Simulation summary

According to an independent-particle absorption spectrum (r²SCAN+rVV10, shifted to HSE06's gap), LaOBr3 (space group Cmc21) has a birefringence at 589 nm of 0.713, a refractive index at 589 nm of 2.16 and a theoretical height of the onset of absorption above the band gap of 0.70 eV.
According to an independent-particle absorption spectrum (r²SCAN+rVV10, shifted to HSE06's gap), Rb2O2 (space group Immm) has a birefringence at 589 nm of 0.132, a refractive index at 589 nm of 1.64 and a theoretical height of the onset of absorption above the band gap of 0.48 eV.
At the an independent-particle absorption spectrum (r²SCAN+rVV10, shifted to HSE06's gap) level, Ba3In2UO9 (space group P-3m1) shows a birefringence at 589 nm of 0.022, a refractive index at 589 nm of 2.06 and a theoretical height of the onset of absorption above the band gap of 0.88 eV.
According to DFT (r2SCAN), BaInAsO (space group Cmc21) (gap: own, wavelength: 589, thickness: 500) has a birefringence at 589 nm of 1.083.
According to an independent-particle absorption spectrum (r²SCAN, shifted to HSE06's gap), CaAs2O6 (space group P-31m) has a birefringence at 589 nm of 0.057, a refractive index at 589 nm of 1.83 and a theoretical height of the onset of absorption above the band gap of 0.31 eV. Measurements on CaAs2O6 (P-31m) find a refractive index of 1.629 (at 589 nm, least principal value).
At the an independent-particle absorption spectrum (r²SCAN, shifted to HSE06's gap) level, niobium pentoxide (space group I41/amd) shows a birefringence at 589 nm of 0.220, a refractive index at 589 nm of 2.37 and a theoretical height of the onset of absorption above the band gap of 0.85 eV. In the lab, Nb2O5 (B, C2/c) shows a refractive index of 2.64 (at 632.8 nm).
According to an independent-particle absorption spectrum (r²SCAN, shifted to HSE06's gap), InBO2 (space group R-3m) has a birefringence at 589 nm of 1.439 and a theoretical height of the onset of absorption above the band gap of 0.00 eV.
At the an independent-particle absorption spectrum (r²SCAN+rVV10, shifted to HSE06's gap) level, Mg2MoTe2Cl4 (space group P3m1) shows a birefringence at 589 nm of 1.070, a refractive index at 589 nm of 3.16 and a theoretical height of the onset of absorption above the band gap of 0.00 eV.
At the an independent-particle absorption spectrum (r²SCAN, shifted to HSE06's gap) level, Ti4Nb2O13 (space group C2/c) shows a birefringence at 589 nm of 0.109, a refractive index at 589 nm of 2.48 and a theoretical height of the onset of absorption above the band gap of 0.38 eV.
According to an independent-particle absorption spectrum (r²SCAN, shifted to HSE06's gap), SnF2 (space group P4/nmm) has a birefringence at 589 nm of 0.099, a refractive index at 589 nm of 1.81 and a theoretical height of the onset of absorption above the band gap of 0.85 eV.
According to an independent-particle absorption spectrum (r²SCAN+rVV10, shifted to HSE06's gap), 2H-copper aluminum oxide has a birefringence at 589 nm of 0.378, a refractive index at 589 nm of 2.26 and a theoretical height of the onset of absorption above the band gap of 0.40 eV.
According to an independent-particle absorption spectrum (r²SCAN, shifted to HSE06's gap), BNGS (space group P321) has a birefringence at 589 nm of 0.042, a refractive index at 589 nm of 1.83 and a theoretical height of the onset of absorption above the band gap of 0.10 eV.
At the an independent-particle absorption spectrum (r²SCAN+rVV10, shifted to HSE06's gap) level, Ca4SbBr5 (space group C2/m) shows a birefringence at 589 nm of 0.403, a refractive index at 589 nm of 2.26 and a theoretical height of the onset of absorption above the band gap of 0.05 eV.
At the an independent-particle absorption spectrum (r²SCAN+rVV10, shifted to HSE06's gap) level, CsBr2F (space group P4/mmm) shows a birefringence at 589 nm of 0.937 and a theoretical height of the onset of absorption above the band gap of 0.92 eV.
According to an independent-particle absorption spectrum (r²SCAN+rVV10, shifted to HSE06's gap), CuSe3Br (space group Pmna) has a birefringence at 589 nm of 0.712, a refractive index at 589 nm of 3.07 and a theoretical height of the onset of absorption above the band gap of 0.53 eV.
At the an independent-particle absorption spectrum (r²SCAN+rVV10, shifted to HSE06's gap) level, SrInCl3 (space group Cmc21) shows a birefringence at 589 nm of 0.019, a refractive index at 589 nm of 1.94 and a theoretical height of the onset of absorption above the band gap of 0.38 eV.